With LAK + Landauer transport, we obtain for O_i at the asymmetric 64° GB (8 9̄ 1 12)/(3 2 5̄ 1̄8), hcp Ru (MLFF-screened site, rank 30 out of 159 counting from the most stable, areal solute concentration 0.8 atoms/nm²) (remark: the same calculation in r2SCAN missed its lab check on pure metals' clean boundaries) a solute contribution to the specific grain boundary resistance of 0.027 fΩ m², a RA of 0.725 fΩ m², a mean electron reflectivity seen from the (8 9̄ 1 12) grain of 54.7 %, a mean electron reflectivity seen from the (3 2 5̄ 1̄8) grain of 56.6 % and a Landauer conductance per unit area of 0.7678 ×10¹⁵ S/m².
With HSE06 (relaxed in HSE06), we obtain for oxygen vacancy in amorphous indium–gallium–zinc oxide (In:Ga:Zn atomic ratio 1:1:4) (remark: a learned potential made the glass; probably too shallow; leaves out levels buried in the valence band; some of its traps are shallow in r2SCAN, and may ionise in a larger cell) a site-to-site standard deviation of the filled Kohn-Sham defect level, q = 0 of 0.33 eV.
Calculations on RuO(OH)(a) + H(a) → RuO(a) + H₂O(a) on RuAl(100) (Al-terminated) with harmonic transition-state theory on RPBE//rev-vdW-DF2 (remark: a lower path, on which other bonds change too, may exist; a lower minimum than the products' lies just after the saddle; only an estimate, as no saddle converged) yield a base-10 logarithm of the per-site reverse rate constant in s⁻¹ at 300 °C and unit coverages of 11.7.
With r²SCAN+rVV10, we obtain for a Cl atom (in ClMoO2; bonded to Mo) of the adsorbed product of the step N-H* + MoO2Cl2 → N-MoO2Cl* + HCl on AlN(101̄0) surface with every topmost Al capped by one NH₂ and every topmost N by one H (coverage 1.08 × 10¹⁴ cm⁻²) (remark: the product may have lower forms) a d(Cl–Mo) of 2.38 Å and a height z (z = 0 at the top heavy atom of the adsorbate-free surface) of 1.9 Å.
With B2GP-PLYP-D3(BJ)//ωB97X-D3(BJ), we obtain for the gas-phase DEA reaction SnF(NH₂) + e⁻ → Sn(NH₂)⁻ + F (remark: not checked against measurements) a thermochemical threshold at 0 K of 4.70 eV.
Calculations on a surface N atom (bonded to 3 Si, and to Hf of the adsorbate; 1.2 Å below the adsorbate-free surface's top heavy atom) beside the adsorbed product of the step N-H* + N-Hf(NEtMe)3* → (N)2Hf(NEtMe)2* + HNEtMe (earlier: Hf(NEtMe)4 binds at N-H and loses NEtMe as HNEtMe) on β-Si₃N₄(0001) (6.0 NH₂/nm², 6.0 NH/nm²) (coverage 0.67 × 10¹⁴ cm⁻²) with HSE06 ΔSCF on r²SCAN+rVV10 geometries (remark: its lab check passed, but had no case like this; the product may have lower forms) yield a N 1s core-level binding energy (CLBE, from the surface's pre-adsorption vacuum level, aligned to one measured peak) of 400.77 eV and a XPS chemical shift of N 1s from the substrate component of 0.34 eV.
With RPBE//rev-vdW-DF2, we obtain for the reaction MoO(OH)* + H* → MoO* + H2O* on Si-terminated tetragonal MoSi2(112) (remark: this method puts whole depositions too far uphill) a ΔEr (each adsorbed species calculated separately) of 1.05 eV.
Calculations on the gas-phase reaction Se(SH)2 → Se(SH) + SH with a collision-limit estimate on PBE0-D3(BJ) (remark: not checked against measurements) yield a log10 of the upper limit to the high-pressure-limit rate constant (s⁻¹) at 200 °C of -6.4, a log10 of the upper limit to the high-pressure-limit rate constant (s⁻¹) at 300 °C of -2.3 and a log10 of the upper limit to the high-pressure-limit rate constant (s⁻¹) at 400 °C of 0.6.